When Au4Ga3 (I4/mmm) is calculated with r2SCAN, the 450 nm reflectance is 67 %, the 550 nm reflectance is 68 %, the 633 nm reflectance is 73 % and the 650 nm reflectance is 73 %.
We ran r2SCAN on orthorhombic InNi₄Sb (Cmcm) and found that its 450 nm reflectance is 48 %, its 550 nm reflectance is 56 %, its 633 nm reflectance is 62 % and its 650 nm reflectance is 63 %.
When hexagonal Ir₂Mg₅ (P6₃/mmc) is calculated with r2SCAN, the 450 nm reflectance is 53 %, the 550 nm reflectance is 53 %, the 633 nm reflectance is 57 % and the 650 nm reflectance is 58 %.
When Mg5Au6In (Immm) is calculated with r2SCAN, the 450 nm reflectance is 86 %, the 550 nm reflectance is 86 %, the 633 nm reflectance is 85 % and the 650 nm reflectance is 85 %.
We ran r2SCAN on monoclinic Al₅Ga₆Mg (C2/m) and found that its 450 nm reflectance is 92 %, its 550 nm reflectance is 92 %, its 633 nm reflectance is 92 % and its 650 nm reflectance is 92 %.
When hexagonal CoZr₆As₂ (P6̄2m) is calculated with r2SCAN, the 450 nm reflectance is 50 %, the 550 nm reflectance is 54 %, the 633 nm reflectance is 53 % and the 650 nm reflectance is 54 %.
When monoclinic Bi₂PdNiSr (P2₁/m) is calculated with r2SCAN, the 450 nm reflectance is 35 %, the 550 nm reflectance is 36 %, the 633 nm reflectance is 54 % and the 650 nm reflectance is 56 %.
We ran r2SCAN on tetragonal Al₄Ga₃InCa₂ (P4̄m2) and found that its 450 nm reflectance is 64 %, its 550 nm reflectance is 58 %, its 633 nm reflectance is 59 % and its 650 nm reflectance is 59 %.
When orthorhombic Sc₃Te₄ (Cmmm) is calculated with r2SCAN+rVV10, the 450 nm reflectance is 30 %, the 550 nm reflectance is 37 %, the 633 nm reflectance is 34 % and the 650 nm reflectance is 33 %.
We ran r2SCAN on orthorhombic AuCu₂La (Cmcm) and found that its 450 nm reflectance is 50 %, its 550 nm reflectance is 52 %, its 633 nm reflectance is 58 % and its 650 nm reflectance is 59 %.
We ran r2SCAN on BaIrIn (P21/c) and found that its 450 nm reflectance is 40 %, its 550 nm reflectance is 43 %, its 633 nm reflectance is 46 % and its 650 nm reflectance is 47 %.
We ran r2SCAN on tetragonal In₄Pt₃Ba (P4/mmm) and found that its 450 nm reflectance is 50 %, its 550 nm reflectance is 54 %, its 633 nm reflectance is 59 % and its 650 nm reflectance is 61 %.